Q: What does HSE06 + one-dimensional multiphonon theory give for Ga on a lattice site adjacent to S on a lattice site (Ga_Si–S_Si) in Si (spin-polarized, total moment 0 μB at charge state +1 and 1 μB at charge state 0) (remark: from an extrapolated curve; other routes probably dominate; such values missed their lab check badly, and real capture can be far faster)?
A: The σn (direct multiphonon, 300 K, q = +1) is 6.6e-15 cm², the σn (direct multiphonon, 150 K, q = +1) is 3.4e-15 cm², the σn (direct multiphonon, 450 K, q = +1) is 1e-14 cm², the Cn (300 K, direct multiphonon capture, defect charge q = +1 before capture) is 1.4e-07 cm³/s and the local Arrhenius activation energy of the electron-capture cross-section σn at about 300 K, trap charge +1 before capture is 0.03 eV.

Q: What does PBE0-D3(BJ)//ωB97X-D3(BJ) give for the gas-phase ion-pair formation e⁻ + Ti(NCO)(NMe2)3 → Ti(NMe2)3⁺ + NCO⁻ + e⁻ (remark: not checked against measurements)?
A: The thermochemical reaction threshold ΔE(0 K) is 7.09 eV.

Q: What does a collision-limit estimate on ωB97M-V//PBE0-D3(BJ) give for the gas-phase reaction HfF(OMe)3 → HfF(OMe)2 + OMe (remark: not checked against measurements)?
A: The upper limit of log10 k∞ (k∞ in s⁻¹) at 200 °C is -34.4, the upper limit of log10 k∞ (k∞ in s⁻¹) at 300 °C is -24.9 and the upper limit of log10 k∞ (k∞ in s⁻¹) at 400 °C is -18.3.

Q: What does HISS give for vacant O site near the boundary between HfO2 and GaN(0001) (3.0 Å inside the a-HfO2 layer, measured from interface 1 with the Ga-face (0001) of GaN, site bonded to 3 Hf atoms) (remark: one site in one model; one charge is only metastable; the glass itself may hold the carrier; the defect moves or rebonds away from this site; a lower structure may be missing; the same calculation in HSE06 missed its lab check)?
A: The ε(+2/0) − E_VBM, GaN is 4.35 eV.